Computed values

Task: estimate the PET-OMAD-S (machine-learned potential) result for InB₃N₃As in R3m (remark: doubtful: the cell is unstable against strain in DFT).
Answer: elastic constant C11 18.27 GPa, elastic constant C12 367.3 GPa, elastic constant C13 96.51 GPa, elastic constant C33 457.2 GPa and elastic constant C44 51.40 GPa

Q: What does DFT-HSE06 give for Zr3SnH in Pm-3m (remark: doubtful: the cell is unstable against strain in DFT)?
A: The elastic constant C11 is 114.2 GPa, the elastic constant C12 is 119.2 GPa and the elastic constant C44 is 84.49 GPa.

Task: estimate the DFT-PBEsol result for HfNbZn2 in Fm-3m (remark: doubtful: the cell is unstable against strain in DFT).
Answer: elastic constant C11 88.12 GPa, elastic constant C12 171.2 GPa and elastic constant C44 81.55 GPa

Task: estimate the HISS result for InB3P3As in P3m1 (remark: doubtful: the cell is unstable against strain in DFT).
Answer: elastic constant C11 261.7 GPa, elastic constant C12 69.60 GPa, elastic constant C13 9.99 GPa, elastic constant C33 88.92 GPa and elastic constant C44 -23.33 GPa

Task: estimate the SevenNet-l3i5 (machine-learned potential) result for Cu₂CaTe₂ in P3̄m1 (remark: doubtful: the cell is unstable against strain in DFT).
Answer: elastic constant C11 79.55 GPa, elastic constant C12 42.12 GPa, elastic constant C13 38.51 GPa, elastic constant C33 79.38 GPa and elastic constant C44 -47.43 GPa

Task: estimate the PET-OMat-S (machine-learned potential) result for Ga₂ZnPd₂Sc in P3̄m1.
Answer: elastic constant C11 172.5 GPa, elastic constant C12 104.9 GPa, elastic constant C13 67.11 GPa, elastic constant C33 117.6 GPa and elastic constant C44 2.95 GPa

Q: What does DFT-PBEsol give for CaZn4S5 in I-4m2 (remark: doubtful: the cell is unstable against strain in DFT)?
A: The elastic constant C11 is 113.7 GPa, the elastic constant C12 is 31.42 GPa, the elastic constant C13 is 58.00 GPa, the elastic constant C33 is 98.03 GPa and the elastic constant C44 is -65.26 GPa.

Q: What does DFT (LDA) give for Sn₂La in I4₁/amd (remark: doubtful: the cell is unstable against strain in DFT)?
A: The elastic constant C11 is 93.64 GPa, the elastic constant C12 is 48.55 GPa, the elastic constant C13 is 38.96 GPa, the elastic constant C33 is 101.7 GPa and the elastic constant C44 is -10.82 GPa.